Simulation summary

Calculations on an O atom (bonded to 2 In and 2 Zn; 3.75 Å from the defect) at an O vacancy (charge +2; the missing O was bonded to 1 In, 1 Ga and 1 Zn; nearest metals In at 2.6 Å, Zn at 2.9 Å and Zn at 3.4 Å) in reduced-density amorphous InGaZnO4 (ρ = 5.24 g cm⁻³) with r²SCAN (remark: not checked against measurements; a learned potential made the glass; includes a lasting rearrangement of the glass; without the cell's charged background, about 0.2 eV higher per unit of positive charge; with the core hole its sign may differ) yield an initial-state ΔBE(O 1s) vs. the O mean in the defect-free film of -0.03 eV and an initial-state oxygen 1s core-electron binding energy minus that of the same atom without the defect of 0.07 eV.